First-principles data

We ran hybrid DFT (HSE06) on the beryllium interstitial neighboring manganese substituting for gallium in wurtzite GaN (charge +1, spin 5/2, about Cs symmetry, nucleus: Ga with 4 N at 1.90 to 1.96 Å, 3.0 Å from the atom with the most spin, mean of 2 alike) (remark: the isotropic part lacks core polarization) and found that its gallium-69 hyperfine parameter along the principal axis of weakest coupling is 6.44 MHz, its middle principal value of A(⁶⁹Ga) by magnitude is 7.36 MHz and its largest-magnitude principal value of the ⁶⁹Ga hyperfine tensor is 9.19 MHz.